Computed values

crystal	space group	case	functional	remark	valence band maximum below the vacuum level [eV]
ScPb2BiO6	P2_1/c, no. 14	(010) face, d_slab = 8.8 Å	HSE06 hybrid DFT	-	6.53
Sc2AlNbO7	Cm, no. 8	(010) face, d_slab = 8.9 Å	HSE06 hybrid DFT	-	7.45
potassium hexafluorobromate	R-3m, no. 166	(11-20) face, d_slab = 11.5 Å	optPBE-vdW	-	8.45
In2TiF6	C2/m	(010) surface, 15.0 Å film	DFT (PBEsol)	-	6.15
Cd4HgS4Se	Imm2	(010) surface, 8.3 Å film	HSE06 hybrid DFT	-	6.12
GaSF	-	neutral Ga vacancy in a sheet, 48-atom cell	HSE12s	doubtful	7.76
MgZn2P2	P-3m1	(11-20) surface, 9.8 Å film	LAK	-	4.89
RhNbO4	-	(001) film, about 13 Å thick (on the ordered crystal's own axes), with S for the outermost O	DFT (PBEsol)	-	5.83
InAl3N4	R3m, no. 160	(11-20) face, d_slab = 4.8 Å	DFT-LDA	-	5.28
SrCaO2	P4/mmm, no. 123	(110) face, d_slab = 17.4 Å	DFT (PBEsol)	-	3.67
Pb3Sn2SeTe4	Imm2, no. 44	(100) face, d_slab = 8.9 Å	r2SCAN meta-GGA	-	4.54
Ba3Si2As4	C2/c, no. 15	(001) face, d_slab = 9.7 Å	DFT (PBEsol)	-	3.82